First-principles data

DFT (r2SCAN) predicts that Cu2ZnGeSTe3 (space group Cm, monoclinic) (+1.2% biaxial strain parallel to (001)) has a longest distance from Cu to its first shell of neighbours of 2.595 Å and a strain normal to the (001) plane of -1.381 %.
DFT (r2SCAN) gives AgCu2Al (space group Pm, monoclinic) ([010] axis strained uniaxially by +2.4%) a longest distance from Cu to its first shell of neighbours of 2.846 Å and a mean transverse strain of -1.075 %.
DFT (r2SCAN) gives Cu2HgSnSe2S2 (space group Fmm2, orthorhombic) (+0.8% biaxial strain parallel to (001)) a longest distance from Cu to its first shell of neighbours of 2.437 Å and a strain normal to the (001) plane of -1.062 %.
hybrid DFT (HSE06) predicts that Cu2GeSe3 (copper germanium selenide) (space group Cmc21, orthorhombic) has a longest distance from Cu to its first shell of neighbours of 2.451 Å.